| compound | space group | functional | result | measured |
|---|---|---|---|---|
| NaCuNiSnO4 | P2/m, No. 10 | r2SCAN | D_calc 5.85 g/cc; ΔE vs. competing phases 17 meV per atom; cohesive energy per atom 4.47 eV per atom | - |
| Ir7Pt | R-3m | r2SCAN+rVV10 | D_calc 22.51 g/cc; ΔE vs. competing phases 18 meV per atom; cohesive energy per atom 7.39 eV per atom; density of states at the Fermi energy 0.99 per eV per atom | - |
| YMgAl | P-62m, No. 189 | r2SCAN | D_calc 3.27 g/cc; ΔE vs. competing phases -18 meV per atom; cohesive energy per atom 3.51 eV per atom; density of states at the Fermi energy 0.16 per eV per atom | - |
| lead hydroxychloride (Pb(OH)Cl) | C2/m, No. 12 | rev-vdW-DF2 | D_calc 6.10 g/cc; ΔE vs. competing phases -16 meV per atom | density 6.05 g/cm³ (paralaurionite, 288 K) |